Simulation summary

Crystal & System & Method & Remark & Coverage-averaged reaction energy, 0 → this coverage [eV] & Mean differential reaction energy over the coverage step from 1.4 per nm² to this coverage [eV] \\
\hline
clean In$_{0.5}$Ga$_{0.5}$As(110) surface after uptake of 2.7 Cl atoms/nm² & reaction 1/2 Cl2(g) → Cl(surface), surface area of 1.46 nm² per cell & RPBE//r²SCAN+rVV10 & r2SCAN+rVV10 missed its lab check on metals; a rebuilt layer, which a real surface needn't reach; the alloy is an ordered stand-in & -1.57 & -1.65 \\